Relaxed structures from a DFT study of SiH3Cl adsorbed on Si-terminated PtSi(011) (axes b < a < c) precovered with 3.8 CH3 per nm²

They can include metastable forms and reference structures, such as a clean host or a free molecule. Learned potentials proposed many of the starting structures, and made any amorphous part.

A slab (C6ClH21Pt48Si49), relaxed in rev-vdW-DF2 with the first 48 atoms held:
125
Lattice="13.2958 0 0 -5.9615 11.8844 0 0 0 25" pbc="T T F"
Si 6.135 1.099 6
Si 12.101 1.52 6
Si 1.321 4.07 6
Si 7.286 4.491 6
Si -3.494 7.041 6
Si 2.472 7.462 6
Si 4.988 10.012 6
Si -2.342 10.433 6
Pt 3.877 0.831 6.859
Pt 8.06 2.352 6.859
Pt -0.938 3.802 6.859
Pt 3.245 5.323 6.859
Pt 7.544 6.773 6.859
Pt -1.569 8.294 6.859
Pt 2.729 9.744 6.859
Pt 6.912 11.265 6.859
Pt 10.164 0.376 7.21
Pt 1.167 1.826 7.21
Pt 5.35 3.347 7.21
Pt 9.648 4.797 7.21
Pt 0.535 6.318 7.21
Pt 4.834 7.768 7.21
Pt -4.279 9.289 7.21
Pt 0.019 10.739 7.21
Si 7.906 0.108 8.069
Si 10.422 2.658 8.069
Si 3.091 3.079 8.069
Si 5.607 5.629 8.069
Si -1.723 6.051 8.069
Si 0.793 8.601 8.069
Si 6.758 9.022 8.069
Si -4.021 11.572 8.069
Si 4.608 0.151 9.099
Si 7.124 2.701 9.099
Si -0.206 3.122 9.099
Si 2.31 5.672 9.099
Si 8.275 6.093 9.099
Si -2.505 8.643 9.099
Si 3.461 9.065 9.099
Si 5.977 11.615 9.099
Pt 0.567 0.984 9.958
Pt 4.866 2.433 9.958
Pt 9.049 3.955 9.958
Pt 0.051 5.405 9.958
Pt 4.234 6.926 9.958
Pt 8.533 8.376 9.958
Pt -0.58 9.897 9.958
Pt 3.719 11.347 9.958
Pt 6.947 0.467 10.254
Pt 11.184 1.96 10.267
Pt 2.122 3.446 10.265
Pt 6.359 4.935 10.255
Pt -2.687 6.416 10.272
Pt 1.554 7.899 10.263
Pt 5.793 9.39 10.268
Pt -3.265 10.872 10.272
Si 2.845 1.302 11.08
Si 8.951 1.623 11.089
Si -1.96 4.269 11.085
Si 4.116 4.62 11.112
Si 6.498 7.242 11.09
Si -0.688 7.588 11.087
Si 1.706 10.208 11.109
Si 7.79 10.557 11.081
Si -0.442 1.197 12.299
Si 5.491 1.624 12.283
Si 8.059 4.16 12.291
Si 0.709 4.601 12.305
Si 3.224 7.153 12.294
Si 9.185 7.562 12.3
Si -1.609 10.103 12.293
Si 4.36 10.548 12.291
Pt 5.709 3.922 13.016
Pt 0.364 11.315 13.011
Pt 10.517 0.967 13.092
Pt 7.815 1.859 13.148
Pt 1.539 2.4 13.068
Pt 10.03 5.361 13.073
Pt 7.227 6.332 13.149
Pt 0.881 6.913 13.052
Pt 5.205 8.347 13.076
Pt -3.946 9.869 13.074
Pt 3.543 0.406 13.164
Pt -1.243 3.378 13.167
Pt 3.012 4.867 13.215
Pt -1.801 7.819 13.175
Pt 2.425 9.326 13.202
Pt 6.669 10.795 13.158
Si 1.278 0.148 14.139
Si 3.798 2.716 14.127
Si 9.773 3.115 14.129
Si -1.005 5.673 14.138
Si 4.95 6.093 14.128
Si 7.462 8.643 14.127
Si 0.153 9.076 14.13
Si 2.64 11.605 14.142
C 0.881 0.377 15.974
C 4.196 2.527 15.96
C 9.329 3.278 15.956
C -0.607 5.428 15.97
C 7.781 8.317 15.96
C -0.167 9.331 15.971
H 5.15 10.476 16.042
H 0.28 1.29 16.105
H 4.988 1.776 16.102
H 8.336 3.742 16.055
H 0.48 5.312 16.094
H 8.647 7.648 16.067
H -1.218 9.609 16.141
H 0.484 10.136 16.344
H 9.302 2.281 16.421
H 4.541 3.493 16.358
H -1.102 4.53 16.367
H 6.901 7.831 16.41
H -5.653 11.409 16.364
H 3.301 2.213 16.516
H 10.061 3.907 16.482
H -0.941 6.303 16.548
H 0.061 8.41 16.527
H 7.995 9.253 16.495
H 1.812 0.475 16.553
Cl 3.509 8.246 16.96
Si 4.385 10.101 17.263
H 3.308 11.087 17.553
H 5.296 9.976 18.435

A slab (C6ClH21Pt48Si49), relaxed in rev-vdW-DF2 with the first 48 atoms held:
125
Lattice="13.2958 0 0 -5.9615 11.8844 0 0 0 25" pbc="T T F"
Si 6.135 1.099 6
Si 12.101 1.52 6
Si 1.321 4.07 6
Si 7.286 4.491 6
Si -3.494 7.041 6
Si 2.472 7.462 6
Si 4.988 10.012 6
Si -2.342 10.433 6
Pt 3.877 0.831 6.859
Pt 8.06 2.352 6.859
Pt -0.938 3.802 6.859
Pt 3.245 5.323 6.859
Pt 7.544 6.773 6.859
Pt -1.569 8.294 6.859
Pt 2.729 9.744 6.859
Pt 6.912 11.265 6.859
Pt 10.164 0.376 7.21
Pt 1.167 1.826 7.21
Pt 5.35 3.347 7.21
Pt 9.648 4.797 7.21
Pt 0.535 6.318 7.21
Pt 4.834 7.768 7.21
Pt -4.279 9.289 7.21
Pt 0.019 10.739 7.21
Si 7.906 0.108 8.069
Si 10.422 2.658 8.069
Si 3.091 3.079 8.069
Si 5.607 5.629 8.069
Si -1.723 6.051 8.069
Si 0.793 8.601 8.069
Si 6.758 9.022 8.069
Si -4.021 11.572 8.069
Si 4.608 0.151 9.099
Si 7.124 2.701 9.099
Si -0.206 3.122 9.099
Si 2.31 5.672 9.099
Si 8.275 6.093 9.099
Si -2.505 8.643 9.099
Si 3.461 9.065 9.099
Si 5.977 11.615 9.099
Pt 0.567 0.984 9.958
Pt 4.866 2.433 9.958
Pt 9.049 3.955 9.958
Pt 0.051 5.405 9.958
Pt 4.234 6.926 9.958
Pt 8.533 8.376 9.958
Pt -0.58 9.897 9.958
Pt 3.719 11.347 9.958
Pt 6.947 0.471 10.256
Pt 11.172 1.963 10.255
Pt 2.125 3.446 10.265
Pt 6.368 4.931 10.263
Pt -2.689 6.418 10.27
Pt 1.554 7.898 10.271
Pt 5.792 9.387 10.266
Pt -3.262 10.87 10.265
Si 2.85 1.299 11.076
Si 8.938 1.634 11.123
Si -1.987 4.269 11.096
Si 4.123 4.618 11.082
Si 6.52 7.241 11.072
Si -0.688 7.584 11.085
Si 1.705 10.211 11.115
Si 7.794 10.555 11.074
Si -0.424 1.183 12.293
Si 5.507 1.636 12.303
Si 8.044 4.159 12.289
Si 0.695 4.598 12.295
Si 3.209 7.147 12.307
Si 9.181 7.554 12.3
Si -1.598 10.106 12.286
Si 4.366 10.528 12.28
Pt 10.541 0.952 13.02
Pt 5.684 3.941 13.043
Pt 5.208 8.323 13.041
Pt 0.377 11.322 13.023
Pt 1.541 2.394 13.062
Pt 10.018 5.364 13.096
Pt 7.226 6.337 13.145
Pt 0.87 6.906 13.076
Pt -3.936 9.861 13.065
Pt 3.548 0.401 13.156
Pt 7.815 1.876 13.206
Pt -1.251 3.364 13.157
Pt 3 4.853 13.163
Pt -1.804 7.822 13.17
Pt 2.422 9.323 13.21
Pt 6.682 10.769 13.153
Si 1.285 0.14 14.128
Si 3.802 2.708 14.126
Si -1.02 5.67 14.136
Si 4.951 6.094 14.132
Si 7.47 8.628 14.13
Si 0.145 9.079 14.132
Si 9.77 3.099 14.158
Si 2.651 11.61 14.154
H 5.351 10.569 15.909
C 0.876 0.386 15.956
H 0.044 1.102 16.045
C 4.196 2.468 15.959
C -0.705 5.365 15.97
C 4.588 6.295 15.976
C 7.812 8.354 15.968
C -0.217 9.361 15.96
H 4.765 1.538 16.105
H 0.249 4.835 16.103
H 8.427 7.451 16.099
H -1.26 9.688 16.089
H 4.116 7.272 16.16
H 4.804 3.307 16.327
H 3.907 5.509 16.331
H -1.518 4.751 16.387
H 8.358 9.208 16.394
H 0.458 10.137 16.35
H -5.379 11.322 16.428
H 1.748 0.79 16.491
H 3.267 2.415 16.547
H 5.526 6.237 16.549
H -0.661 6.318 16.516
H 6.866 8.222 16.515
H -0.056 8.437 16.533
H 10.168 0.543 17.047
Si 4.747 11.048 17.183
Cl 3.202 9.759 17.703
H 5.745 10.992 18.289

A slab (C6ClH21Pt48Si49), relaxed in rev-vdW-DF2 with the first 48 atoms held:
125
Lattice="13.2958 0 0 -5.9615 11.8844 0 0 0 25" pbc="T T F"
Si 6.135 1.099 6
Si 12.101 1.52 6
Si 1.321 4.07 6
Si 7.286 4.491 6
Si -3.494 7.041 6
Si 2.472 7.462 6
Si 4.988 10.012 6
Si -2.342 10.433 6
Pt 3.877 0.831 6.859
Pt 8.06 2.352 6.859
Pt -0.938 3.802 6.859
Pt 3.245 5.323 6.859
Pt 7.544 6.773 6.859
Pt -1.569 8.294 6.859
Pt 2.729 9.744 6.859
Pt 6.912 11.265 6.859
Pt 10.164 0.376 7.21
Pt 1.167 1.826 7.21
Pt 5.35 3.347 7.21
Pt 9.648 4.797 7.21
Pt 0.535 6.318 7.21
Pt 4.834 7.768 7.21
Pt -4.279 9.289 7.21
Pt 0.019 10.739 7.21
Si 7.906 0.108 8.069
Si 10.422 2.658 8.069
Si 3.091 3.079 8.069
Si 5.607 5.629 8.069
Si -1.723 6.051 8.069
Si 0.793 8.601 8.069
Si 6.758 9.022 8.069
Si -4.021 11.572 8.069
Si 4.608 0.151 9.099
Si 7.124 2.701 9.099
Si -0.206 3.122 9.099
Si 2.31 5.672 9.099
Si 8.275 6.093 9.099
Si -2.505 8.643 9.099
Si 3.461 9.065 9.099
Si 5.977 11.615 9.099
Pt 0.567 0.984 9.958
Pt 4.866 2.433 9.958
Pt 9.049 3.955 9.958
Pt 0.051 5.405 9.958
Pt 4.234 6.926 9.958
Pt 8.533 8.376 9.958
Pt -0.58 9.897 9.958
Pt 3.719 11.347 9.958
Pt 6.947 0.471 10.256
Pt 11.172 1.963 10.255
Pt 2.125 3.446 10.265
Pt 6.368 4.931 10.263
Pt -2.689 6.418 10.27
Pt 1.554 7.898 10.27
Pt 5.792 9.387 10.267
Pt -3.262 10.87 10.265
Si 2.85 1.299 11.075
Si 8.938 1.634 11.123
Si -1.987 4.269 11.096
Si 4.123 4.618 11.083
Si 6.52 7.24 11.073
Si -0.687 7.584 11.085
Si 1.705 10.211 11.115
Si 7.794 10.555 11.074
Si -0.424 1.183 12.293
Si 5.507 1.636 12.303
Si 8.044 4.16 12.289
Si 0.695 4.598 12.295
Si 3.211 7.147 12.307
Si 9.181 7.554 12.301
Si -1.597 10.106 12.286
Si 4.367 10.528 12.28
Pt 10.541 0.952 13.019
Pt 5.684 3.941 13.044
Pt 5.208 8.323 13.043
Pt 0.377 11.322 13.022
Pt 1.541 2.394 13.061
Pt 10.018 5.364 13.097
Pt 7.226 6.337 13.146
Pt 0.87 6.906 13.076
Pt -3.935 9.861 13.063
Pt 3.548 0.401 13.154
Pt 7.815 1.876 13.206
Pt -1.251 3.364 13.157
Pt 3 4.853 13.163
Pt -1.804 7.822 13.17
Pt 2.423 9.323 13.21
Pt 6.683 10.77 13.154
Si 1.286 0.14 14.127
Si 3.801 2.707 14.126
Si -1.02 5.67 14.135
Si 4.951 6.094 14.133
Si 7.471 8.629 14.13
Si 0.146 9.078 14.131
Si 9.77 3.099 14.158
Si 2.652 11.61 14.153
H 5.355 10.581 15.905
C 0.886 0.388 15.957
H 0.042 1.089 16.049
C 4.179 2.466 15.964
C -0.703 5.365 15.97
C 4.582 6.297 15.974
C 7.817 8.363 15.97
C -0.215 9.359 15.96
H 4.63 1.477 16.135
H 0.253 4.838 16.103
H 3.991 7.211 16.137
H 8.377 7.426 16.112
H -1.264 9.662 16.094
H 4.888 3.233 16.306
H 0.444 10.152 16.345
H -1.514 4.749 16.387
H 4.012 5.439 16.358
H 8.418 9.19 16.373
H -5.347 11.322 16.437
H 1.754 0.813 16.481
H -0.662 6.319 16.516
H 5.524 6.377 16.538
H 6.871 8.3 16.529
H -0.03 8.44 16.535
H 3.253 2.545 16.554
H 10.175 0.554 17.047
Si 4.752 11.057 17.18
Cl 3.206 9.77 17.7
H 5.751 10.998 18.285

A slab (C6ClH21Pt48Si49), relaxed in rev-vdW-DF2 with the first 48 atoms held:
125
Lattice="13.2958 0 0 -5.9615 11.8844 0 0 0 25" pbc="T T F"
Si 6.135 1.099 6
Si 12.101 1.52 6
Si 1.321 4.07 6
Si 7.286 4.491 6
Si -3.494 7.041 6
Si 2.472 7.462 6
Si 4.988 10.012 6
Si -2.342 10.433 6
Pt 3.877 0.831 6.859
Pt 8.06 2.352 6.859
Pt -0.938 3.802 6.859
Pt 3.245 5.323 6.859
Pt 7.544 6.773 6.859
Pt -1.569 8.294 6.859
Pt 2.729 9.744 6.859
Pt 6.912 11.265 6.859
Pt 10.164 0.376 7.21
Pt 1.167 1.826 7.21
Pt 5.35 3.347 7.21
Pt 9.648 4.797 7.21
Pt 0.535 6.318 7.21
Pt 4.834 7.768 7.21
Pt -4.279 9.289 7.21
Pt 0.019 10.739 7.21
Si 7.906 0.108 8.069
Si 10.422 2.658 8.069
Si 3.091 3.079 8.069
Si 5.607 5.629 8.069
Si -1.723 6.051 8.069
Si 0.793 8.601 8.069
Si 6.758 9.022 8.069
Si -4.021 11.572 8.069
Si 4.608 0.151 9.099
Si 7.124 2.701 9.099
Si -0.206 3.122 9.099
Si 2.31 5.672 9.099
Si 8.275 6.093 9.099
Si -2.505 8.643 9.099
Si 3.461 9.065 9.099
Si 5.977 11.615 9.099
Pt 0.567 0.984 9.958
Pt 4.866 2.433 9.958
Pt 9.049 3.955 9.958
Pt 0.051 5.405 9.958
Pt 4.234 6.926 9.958
Pt 8.533 8.376 9.958
Pt -0.58 9.897 9.958
Pt 3.719 11.347 9.958
Pt 6.947 0.467 10.255
Pt 11.184 1.96 10.266
Pt 2.122 3.447 10.266
Pt 6.359 4.935 10.255
Pt -2.687 6.416 10.271
Pt 1.554 7.899 10.263
Pt 5.793 9.389 10.267
Pt -3.264 10.872 10.272
Si 2.846 1.302 11.08
Si 8.95 1.623 11.089
Si -1.96 4.269 11.084
Si 4.116 4.62 11.113
Si 6.499 7.242 11.091
Si -0.688 7.588 11.086
Si 1.706 10.208 11.11
Si 7.79 10.557 11.078
Si -0.442 1.198 12.299
Si 5.492 1.624 12.282
Si 8.059 4.16 12.292
Si 0.71 4.602 12.305
Si 3.224 7.152 12.295
Si 9.184 7.562 12.301
Si -1.609 10.104 12.293
Si 4.36 10.547 12.291
Pt 5.711 3.924 13.016
Pt 0.364 11.315 13.013
Pt 10.518 0.966 13.093
Pt 1.538 2.401 13.069
Pt 10.03 5.361 13.072
Pt 0.88 6.912 13.052
Pt 5.204 8.347 13.074
Pt -3.947 9.868 13.073
Pt 3.542 0.405 13.164
Pt 7.816 1.86 13.15
Pt -1.243 3.378 13.166
Pt 3.013 4.865 13.217
Pt 7.229 6.334 13.153
Pt -1.802 7.819 13.173
Pt 2.424 9.325 13.203
Pt 6.671 10.794 13.154
Si 1.28 0.153 14.137
Si 3.801 2.711 14.127
Si 9.774 3.115 14.129
Si -1.006 5.675 14.138
Si 4.951 6.093 14.128
Si 7.459 8.645 14.128
Si 0.152 9.076 14.13
Si 2.641 11.605 14.143
C 0.889 0.369 15.977
H 5.136 1.873 16.043
C 4.236 2.498 15.95
C 9.351 3.282 15.96
C -0.631 5.442 15.979
C 7.749 8.35 15.97
C -0.181 9.322 15.969
H 13.097 0.337 16.14
H 8.379 3.784 16.073
H 8.683 7.787 16.116
H -1.212 9.672 16.123
H 5.127 10.437 16.068
H 0.447 5.573 16.154
H 1.264 1.341 16.33
H -0.921 4.437 16.317
H 9.291 2.283 16.419
H 4.436 3.484 16.396
H 6.913 7.768 16.388
H 0.518 10.073 16.368
H 3.414 2.015 16.498
H 10.116 3.877 16.48
H -0.032 8.378 16.513
H 7.824 9.309 16.504
H -1.184 6.191 16.567
H -4.597 11.452 16.562
Cl 3.477 8.202 16.955
Si 4.346 10.056 17.276
H 3.264 11.04 17.553
H 5.241 9.93 18.461

A slab (C6ClH21Pt48Si49), relaxed in rev-vdW-DF2 with the first 48 atoms held:
125
Lattice="13.2958 0 0 -5.9615 11.8844 0 0 0 25" pbc="T T F"
Si 6.135 1.099 6
Si 12.101 1.52 6
Si 1.321 4.07 6
Si 7.286 4.491 6
Si -3.494 7.041 6
Si 2.472 7.462 6
Si 4.988 10.012 6
Si -2.342 10.433 6
Pt 3.877 0.831 6.859
Pt 8.06 2.352 6.859
Pt -0.938 3.802 6.859
Pt 3.245 5.323 6.859
Pt 7.544 6.773 6.859
Pt -1.569 8.294 6.859
Pt 2.729 9.744 6.859
Pt 6.912 11.265 6.859
Pt 10.164 0.376 7.21
Pt 1.167 1.826 7.21
Pt 5.35 3.347 7.21
Pt 9.648 4.797 7.21
Pt 0.535 6.318 7.21
Pt 4.834 7.768 7.21
Pt -4.279 9.289 7.21
Pt 0.019 10.739 7.21
Si 7.906 0.108 8.069
Si 10.422 2.658 8.069
Si 3.091 3.079 8.069
Si 5.607 5.629 8.069
Si -1.723 6.051 8.069
Si 0.793 8.601 8.069
Si 6.758 9.022 8.069
Si -4.021 11.572 8.069
Si 4.608 0.151 9.099
Si 7.124 2.701 9.099
Si -0.206 3.122 9.099
Si 2.31 5.672 9.099
Si 8.275 6.093 9.099
Si -2.505 8.643 9.099
Si 3.461 9.065 9.099
Si 5.977 11.615 9.099
Pt 0.567 0.984 9.958
Pt 4.866 2.433 9.958
Pt 9.049 3.955 9.958
Pt 0.051 5.405 9.958
Pt 4.234 6.926 9.958
Pt 8.533 8.376 9.958
Pt -0.58 9.897 9.958
Pt 3.719 11.347 9.958
Pt 6.946 0.467 10.258
Pt 11.184 1.96 10.269
Pt 2.123 3.444 10.264
Pt 6.368 4.93 10.266
Pt -2.692 6.416 10.271
Pt 1.547 7.907 10.257
Pt 5.793 9.388 10.265
Pt -3.262 10.872 10.267
Si 2.846 1.3 11.073
Si 8.947 1.626 11.091
Si -1.967 4.272 11.085
Si 4.124 4.616 11.076
Si 6.519 7.241 11.084
Si -0.692 7.587 11.116
Si 1.693 10.209 11.121
Si 7.79 10.559 11.075
Si -0.454 1.192 12.301
Si 5.486 1.635 12.293
Si 8.04 4.169 12.295
Si 0.696 4.59 12.285
Si 3.234 7.141 12.305
Si 9.19 7.56 12.306
Si -1.601 10.109 12.28
Si 4.357 10.536 12.287
Pt 0.894 6.899 13.027
Pt -3.948 9.872 13.046
Pt 0.363 11.333 13.029
Pt 10.508 0.961 13.088
Pt 1.525 2.389 13.06
Pt 5.689 3.934 13.062
Pt 10.024 5.359 13.078
Pt 5.215 8.33 13.051
Pt 3.537 0.402 13.15
Pt 7.808 1.877 13.152
Pt -1.252 3.379 13.17
Pt 3.009 4.838 13.156
Pt 7.233 6.342 13.162
Pt -1.807 7.832 13.212
Pt 2.412 9.31 13.2
Pt 6.669 10.785 13.151
Si 1.275 0.146 14.134
Si 3.789 2.695 14.129
Si 9.77 3.114 14.134
Si -1.004 5.683 14.128
Si 4.96 6.091 14.129
Si 7.47 8.642 14.134
Si 2.635 11.61 14.131
Si 0.126 9.068 14.166
C 0.904 0.343 15.98
C 4.167 2.433 15.96
C 9.357 3.238 15.97
C -0.593 5.502 15.961
C 4.601 6.29 15.977
C 7.866 8.386 15.961
H 5.155 1.958 16.062
H 8.433 3.819 16.111
H 0.201 4.752 16.096
H 8.87 7.944 16.051
H 13.146 0.11 16.19
H 3.53 6.138 16.18
H 1.098 1.379 16.294
H 4.879 7.301 16.307
H 3.415 1.782 16.427
H 9.213 2.228 16.383
H -0.244 6.47 16.35
H 7.138 7.711 16.433
H 4.181 3.398 16.487
H 10.174 3.733 16.516
H -1.481 5.189 16.53
H 5.182 5.551 16.549
H 7.85 9.349 16.492
H 2.367 8.603 16.631
H -4.416 11.549 16.564
Cl 4.722 10.265 17.054
H 1.889 10.94 17.184
Si 2.751 9.763 17.476
H 2.69 9.409 18.921
